DFT results

CuCoSr2P2 (space group P-6m2)
functional: HSE06
remark: doubtful: it includes the strain energy of another functional's geometry
formation energy: -0.8 eV/atom